Computed values

C40 chromium disilicide (P6₂22, #180), Ga on the Si site (GaSi), in the growth that favours it most
functional: r2SCAN with HSE06 band edges
remark: further charges may be stable
formation energy with Fermi level in mid gap: 0.12 eV

CsOH·3H2O (P21/c), Sr on Cs's site
functional: r2SCAN+rVV10 with HSE06 band edges
zero phonon line (hole capture at charge 0): 6.12 eV
relaxation energy (hole capture at charge 0): 1.34 eV
mean phonon energy (hole capture at charge 0): 69 meV
classical barrier to nonradiative capture (hole capture at charge 0): 4.25 eV
emission peak if radiative (hole capture at charge 0): 4.78 eV
emission width at 300 K (hole capture at charge 0): 0.77 eV

tetragonal Mg4 S1 Se2 Te1 (P4̄m2, #115), Ni on the Mg site (NiMg), site 2g at 0 0.5 0.15, in the growth that favours it most
functional: r2SCAN+rVV10 with HSE06 band edges
formation energy with Fermi level at valence band top (charge +2): 1.12 eV
formation energy with Fermi level at valence band top (charge +1): 0.80 eV
formation energy with Fermi level at valence band top (charge 0): 1.01 eV
formation energy with Fermi level at valence band top (charge -1): 3.07 eV
formation energy with Fermi level at valence band top (charge -2): 6.74 eV

Sc3C2 (P-3m1)
functional: r2SCAN+rVV10
cohesive energy: 6.22 eV/atom

orthorhombic Rh1 Sc1 Si1 (Pnma, #62), (101) face, outermost layer Sc₂Si, subsurface Rh
functional: r2SCAN
work function: 3.39 eV

m-hafnium dioxide, S-S pair (SO–SO)
functional: HSE06
remark: the host may rearrange around S_O–S_O(+8); S_O–S_O(+8) may not be converged; a level of S_O–S_O may be missing; shallow levels aren't counted
highest stable charge: 8 e

zinc-blende AlAs (F-43m), Ge on As's site, in the growth that favours it most
functional: r2SCAN with HSE06 band edges
formation energy with Fermi level at valence band top (charge +2): 1.24 eV
formation energy with Fermi level at valence band top (charge +1): 0.94 eV
formation energy with Fermi level at valence band top (charge 0): 1.02 eV
formation energy with Fermi level at valence band top (charge -1): 1.66 eV

Nd2Zn5Sn (Cmcm), (100) surface, ending in Nd2Zn5Sn over Nd2Zn5Sn
functional: r2SCAN
work function: 4.01 eV

MgCd7O8 (P3m1)
functional: r2SCAN with HSE06 band edges
p type limit above valence band: 0.47 eV
n type limit below conduction band: -2.05 eV

cubic ordered AlSb₀.₇₅As₀.₂₅ (P4̄3m, #215), (210) face, outermost layer Al, subsurface SbAs, from the bulk band edges
functional: r2SCAN+rVV10
ionization potential: 4.99 eV

Cr₀.₇₅Zr₀.₂₅B₂ (P6/mmm, #191), substitutionally disordered alloy
functional: r2SCAN
volume: 8.6 Å³ per atom

scheelite-type SrZnF₄, neutral F-site vacancy (VF), F-rich
functional: r2SCAN
formation energy: 5.83 eV

NaOsOCl4 (C2/m)
functional: r2SCAN+rVV10
exfoliation energy: 14.9 meV/Å²
exfoliation energy: 53 meV/atom
layer ionisation energy: 6.91 eV

hexagonal Se1 Sn3 Zr5 (P6₃/mcm, #193), (0001) face, outermost layer Zr (out of Zr₂Se), subsurface Zr₃Sn₃
functional: r2SCAN
work function: 3.27 eV

cubic Cl6 Cs2 Ta1 (Fm3̄m, #225), (111) face, outermost layer Cs, subsurface 3 Cl
functional: r2SCAN+rVV10
work function: 3.68 eV

RbHoSe2 (R-3m), (10-14) surface, ending in Se over RbHo, from the bulk band edges
functional: HSE06
remark: 4f levels left out
electron affinity: 2.27 eV